Calculations on FeGa₂Se₄ (I4̄2m, tetragonal) with PET-OMat-S (machine-learned potential) yield a bulk modulus of 37 GPa.
Calculations on HfTiB₂ (P2₁/m, monoclinic) with DFT (LDA) yield a bulk modulus of 223 GPa.
Calculations on rock-salt HfN (Fm-3m) with TPSS yield a bulk modulus of 280 GPa. In the lab, it shows a bulk modulus of 306 GPa (rock salt, from single-crystal elastic constants).
Calculations on InAlO₃ (Cm, monoclinic) with MACE-MPA-0 (machine-learned potential) yield a bulk modulus of 89 GPa.
With SevenNet-0 (machine-learned potential), we obtain for HfSn2SiO8 (Pmmm) a bulk modulus of 210 GPa.
Calculations on tetragonal PbTiO3 (P4mm) with DFT-PBE yield a bulk modulus of 64 GPa. In experiments on it, the bulk modulus is 82.4 GPa (tetragonal perovskite, powder, 298 K, Birch-Murnaghan fit, K0' fixed at 4, diamond-anvil X-ray diffraction).
Calculations on Zn₈Se₇Te (R3m, rhombohedral) with Stillinger-Weber (force field) yield a bulk modulus of 71 GPa.
With PET-OMat-S (machine-learned potential), we obtain for RhNi₅Cu₂Al₈ (Cmmm, orthorhombic) a bulk modulus of 151 GPa.